Task: estimate the r2SCAN+rVV10 result for SrEuAg2Sb2 (P-3m1).
Answer: DOS(E<sub>F</sub>) 0.095 per eV per atom

Q: What does r2SCAN give for cubic MgPd<sub>2</sub>Sc (Fm-3m, #225)?
A: The DOS(E<sub>F</sub>) is 0.57 per eV per atom.